Computed values

formula, system, method, remark, core-level O 1s binding-energy shift (relative to its element's mean in the defect-free film) [eV]
a-InGaZnO4, "O atom (neighbours Zn at 1.93 Å (which has 4 O), Ga at 1.96 Å (4 O), Zn at 2.01 Å (5 O), In at 2.21 Å (6 O); 2.51 Å from the defect) at interstitial H (charge -1; as H on metal; nearest metals Ga at 1.7 Å, Zn at 1.7 Å, Zn at 2.8 Å, Ga at 3.1 Å and Zn at 3.2 Å)", r2SCAN ΔSCF, "not checked against measurements; a learned potential made the glass; usually not the lowest form at this charge; without the cell's charged background, about 0.2 eV higher per unit of positive charge", -0.52